DFT results

cleavage of the Sc–O bond by H3PO4 in water for the Sc(OH)F(H2O)-OSc(OH)2(H2O) cluster model of Sc2O3, extra explicit waters: 3, etchant: 1 M, path: new group binds to the metal first; ωB97M-V/C-PCM//B3LYP-D4 (remark: this method missed its lab check; the change with temperature is unreliable; rough, as its top isn't a saddle; the metal has fewer neighbors than in many solids, so may react far more easily than its film; the metal may hold too few waters; ωB97M-V's barriers on metals are below measured ones; forms with a further bridge, which can be much lower, were left out); log10 of the pseudo-first-order Eyring rate constant per bond in s⁻¹ at 80 °C and 1 mol/L etchant: 5.9; log10 of the pseudo-first-order Eyring rate constant per bond in s⁻¹ at 160 °C and 1 mol/L etchant: 7.3
amorphous In-Ga-Zn-O (In:Ga:Zn = 2:2:1), O atom (neighbours In at 2.09 Å (which has 6 O), In at 2.14 Å (6 O), In at 2.15 Å (5 O), Zn at 2.15 Å (5 O)), defect-free, melt-quenched sample 2, broadened by 1 eV, energy scale aligned to the experimental peak of ZnO; r2SCAN with a full core hole (remark: such values missed their lab check; a learned potential made the glass); O K-edge onset energy (σ = 0.25 Mb): 531.87 eV; center of gravity of the O K-edge absorption from 528 to 548 eV: 538.22 eV; energy of the 1st of 2 peaks in the oxygen K-edge X-ray absorption spectrum: 533.6 eV; O K-edge NEXAFS peak energy (2nd peak out of 2): 539.4 eV
the aqueous equilibrium H3NSO3 ⇌ H2NSO3⁻ + H⁺, ligand, in any protonation state: sulfamate; ωB97M-V/SMD//B3LYP-D4 with 12 explicit outer waters plus a DLPNO-CCSD(T) correction found without them (remark: the method's mean absolute error on like measurements is 1.0 log units); pKa value at 25 °C: 1.5
argutite (germanium oxide), Zn in an interstitial position (Zn_{i}); r2SCAN; nearest-neighbour Zn–O distance, charge state +2: 1.85 Å
amorphous InGaZnO4 (a-InGaZnO4), O atom (bonded to 2 In, 1 Ga and 1 Zn; 2.97 Å from the defect) at an O vacancy holding two H (charge 0; as two H on metals; the missing O was bonded to 1 Ga and 3 Zn; nearest metals Zn at 1.7 Å, Zn at 1.9 Å, Zn at 2.5 Å, Ga at 3.1 Å and In at 3.4 Å); r2SCAN (remark: such values missed their lab check; a learned potential made the glass); electric quadrupole coupling constant C_Q of the O-17 nucleus: -1.55 MHz; EFG asymmetry parameter η: 0.12
hydrolysis of the Si–N bond in the silicon nitride cluster model Si(NH2)2F-NHSiH3 by water in aqueous solution, pure water, 4 explicit water molecules added, associative alternative to the lowest pathway identified; PBE0-D3(BJ)/SMD//B3LYP-D4 (remark: this method missed its lab check; ωB97M-V's Si-N barriers are far below those from measured etch rates); activation free energy at 25 °C (largest rise from the reactants or any earlier minimum): 51.1 kJ/mol
diamond cubic elemental silicon (space group Fd-3m, cubic), Zn–vacancy pair (V_{Si}–Zn_{Si}), charge -1, spin 1/2, about Cs symmetry, nucleus: Si with 4 Si at 2.35 to 2.36 Å, 8.74 Å from the atom with the most spin, mean of 2 alike; DD-PBE0 on HSE06 geometries; local spin population from Voronoi analysis: 0.019 electrons
amorphous SiO2 with 4.1 OH per nm², reaction O-H* + HfCl4 → O-HfCl3* + HCl at a full inhibitor layer of butyl(dimethylamino)dimethylsilane (bound by SiMe2(nBu)(NMe2) + H* → SiC6H15* + C2H7N; 2.1 per nm²), 1.45 nm² cell; HSE06-D3(BJ)//r2SCAN+rVV10 (remark: not checked against measurements; one patch of a glass that a learned potential made; the slab has a lower form); reaction energy with the products still adsorbed, referenced to the separated reactants: -0.19 eV